Simulation summary

PBEsol on r2SCAN geometries run on cubic InP (space group F-43m, no. 216), (111) coherent twin boundary, twin related by rotation about the plane normal, not by reflection finished: −eΔφ across the fault, going toward the cation face (φ = electrostatic potential) = 0.012 eV
PBEsol on r2SCAN geometries run on hexagonal AlN (space group P63mc, no. 186), T2-type planar fault (I3) lying on (0001) finished: −eΔφ across the fault, going toward the cation face (φ = electrostatic potential) = -0.548 eV
PBEsol on r2SCAN geometries run on BeO (space group P63mc), I1 stacking fault on (0001), under 3% compressive strain along the plane's normal, counting the work against that constant stress finished: −eΔφ across the fault, going toward the cation face (φ = electrostatic potential) = -0.183 eV
PBEsol on r2SCAN geometries run on cubic BAs (space group F-43m, no. 216), four-layer hexagonal inclusion on (111), both boundaries taken together finished: −eΔφ across the fault, going toward the cation face (φ = electrostatic potential) = -0.128 eV
HSE06 on r2SCAN geometries run on cubic InAs (space group F-43m, no. 216), (111) ISF, ε_zz = +3% (z ∥ plane normal), enthalpy at the corresponding fixed σ_zz (remark: the cell has little or no gap) finished: −eΔφ across the fault, going toward the cation face (φ = electrostatic potential) = 0.020 eV
LDA on r2SCAN geometries run on cubic SiC (space group F-43m, no. 216), (111) ISF, 2% biaxial tensile strain in the plane finished: −eΔφ across the fault, going toward the cation face (φ = electrostatic potential) = 0.279 eV
PBEsol on r2SCAN geometries run on CdSe (space group P63mc), I2 stacking fault on (0001) finished: −eΔφ across the fault, going toward the cation face (φ = electrostatic potential) = -0.044 eV
PBEsol on r2SCAN geometries run on GaN (space group P63mc), I1 stacking fault on (0001), under 2% tensile biaxial strain in the plane finished: −eΔφ across the fault, going toward the cation face (φ = electrostatic potential) = -0.117 eV
LDA on r2SCAN geometries run on cubic ZnTe (space group F-43m, no. 216), (111) ESF finished: −eΔφ across the fault, going toward the cation face (φ = electrostatic potential) = -0.028 eV
HSE06 on r2SCAN geometries run on cubic GaAs (space group F-43m, no. 216), (111) coherent twin boundary, rotation-type twin, compressed by 3% perpendicular to the fault plane, constant-stress enthalpy including the work term finished: −eΔφ across the fault, going toward the cation face (φ = electrostatic potential) = 0.002 eV
HSE06 on r2SCAN geometries run on InSb (space group F-43m), intrinsic stacking fault on (111) (remark: the cell has little or no gap) finished: −eΔφ across the fault, going toward the cation face (φ = electrostatic potential) = 0.001 eV
LDA on r2SCAN geometries run on AlSb (space group F-43m), coherent twin boundary on (111), a rotation twin, under 3% compressive strain along the plane's normal, counting the work against that constant stress finished: −eΔφ across the fault, going toward the cation face (φ = electrostatic potential) = 0.008 eV
LDA on r2SCAN geometries run on hexagonal InN (space group P63mc, no. 186), (0001) I2 intrinsic stacking fault, ε_zz = +3% (z ∥ plane normal), enthalpy at the corresponding fixed σ_zz finished: −eΔφ across the fault, going toward the cation face (φ = electrostatic potential) = -0.121 eV
PBEsol on r2SCAN geometries run on cubic GaSb (space group F-43m, no. 216), four-layer hexagonal inclusion on (111), both boundaries taken together finished: −eΔφ across the fault, going toward the cation face (φ = electrostatic potential) = -0.037 eV